First-principles data

- transition state of the gas-phase reaction HfCpCl3 + cyclo[NHSiH2NHSiH2] → Hf(cyclo[NSiH2NHSiH2])Cl3 + CpH, singlet path; second reactant: a molecular model of a silazane ring of two Si; surface modeled: silicon nitride: ωB97X-D3(BJ) Hf-C distance (breaking bond) 2.57 Å, Hf-C Mayer bond order (breaking bond) 0.61, H-N distance (breaking bond) 1.41 Å, H-N Mayer bond order (breaking bond) 0.27, Hf-N distance (forming bond) 2.09 Å, Hf-N Mayer bond order (forming bond) 0.83
- reactant complex of the gas-phase reaction Hf(CH3O)3Cp + B(OH)(OSiH3)2 → Hf(OB(OSiH3)2)(CH3O)3 + CpH, singlet; second reactant: a molecular model of boron's hydroxyl; surface modeled: silica: ωB97X-D3(BJ) Hf-C distance (bond that the reaction breaks) 2.49 Å, Hf-C Mayer bond order (bond that the reaction breaks) 1.71, H-O distance (bond that the reaction breaks) 0.96 Å, H-O Mayer bond order (bond that the reaction breaks) 0.89, Hf-O distance (bond that the reaction forms) 2.28 Å, Hf-O Mayer bond order (bond that the reaction forms) 0.35
- transition state of the gas-phase reaction Hf(CH3)2Cp2 + cyclo[CH2SiH2CH2SiH2] → Hf(CH2SiH2CH2SiH2CH3)(CH3)Cp2, singlet path; second reactant: a molecular model of a carbosilane ring of two Si; surface modeled: a low-k organosilicate: ωB97X-D3(BJ) (remark: another of the model's groups binds in the highest saddle, which may lie too low) Hf-C distance (breaking bond) 2.60 Å, Hf-C Mayer bond order (breaking bond) 0.54, Si-C distance (breaking bond) 2.04 Å, Si-C Mayer bond order (breaking bond) 0.71, Hf-C distance (forming bond) 2.53 Å, Hf-C Mayer bond order (forming bond) 0.47
- the reactant complex of the gas-phase reaction Hf(N(CH3)2)3Cp + HOSiH2OSiH2OH → Hf(OSiH2OSiH2OH)(N(CH3)2)3 + CpH, singlet; path: proton relay through the neighboring OH; second reactant: a molecular model of a pair of neighbouring silanols; surface modeled: silica: ωB97X-D3(BJ) Hf-C distance (bond that the reaction breaks) 2.50 Å, Hf-C Mayer bond order (bond that the reaction breaks) 1.77, H-O distance (shorter bond that the reaction breaks) 0.96 Å, H-O Mayer bond order (shorter bond that the reaction breaks) 0.94, H-O distance (longer bond that the reaction breaks) 0.97 Å, H-O Mayer bond order (longer bond that the reaction breaks) 0.89
- gas-phase reaction HfCp2Cl2 + HOSiH2OSiH2OH → Hf(OSiH2OSiH2OH)CpCl2 + CpH, second reactant: a molecular model of a pair of neighbouring silanols; surface modeled: silica: ωB97X-D3(BJ) Hf-C distance (reacting bond in the first reactant) 2.48 Å, Hf-C Mayer bond order (reacting bond in the first reactant) 1.80, Hirshfeld charge on the Hf in the first reactant 0.51 e, H-O distance (shorter reacting bond in the second reactant) 0.96 Å, H-O Mayer bond order (shorter reacting bond in the second reactant) 0.94, H-O distance (longer reacting bond in the second reactant) 0.97 Å
- the gas-phase reaction HfCpCl3 + cyclo[OSiH2OSiH2] → Hf(OSiH2OSiH2(cyclo[CHCHCHCHCH]))Cl3, second reactant: a molecular model of a siloxane ring of two Si; surface modeled: silica: ωB97X-D3(BJ) Hf-C distance (reacting bond in the first reactant) 2.47 Å, Hf-C Mayer bond order (reacting bond in the first reactant) 1.82, Hirshfeld charge on the Hf in the first reactant 0.56 e, Si-O distance (reacting bond in the second reactant) 1.68 Å, Si-O Mayer bond order (reacting bond in the second reactant) 1.06, Hirshfeld charge on the Si at the reaction site in the second reactant 0.5 e
- gaseous HfEt(NMe2)3, name: tris(dimethylamido)(ethyl)hafnium: ωB97X-D3(BJ) Hf-C distance (center to ligand) 2.259 Å, Hf-N distance (center to ligand) 2.037 Å, smallest C-Hf-N angle 106 degrees, largest C-Hf-N angle 108 degrees, N-Hf-N angle 112 degrees
- gas-phase reaction HfCp2Cl2 + SiF(OH)(OSiH3)2 → Hf(OSiF(OSiH3)2)CpCl2 + CpH, second reactant: a molecular model of a silanol beside a fluoride; surface modeled: silica: ωB97X-D3(BJ) Hf-C distance (reacting bond in the first reactant) 2.48 Å, Hf-C Mayer bond order (reacting bond in the first reactant) 1.80, Hirshfeld charge on the Hf in the first reactant 0.51 e, H-O distance (reacting bond in the second reactant) 0.96 Å, H-O Mayer bond order (reacting bond in the second reactant) 0.93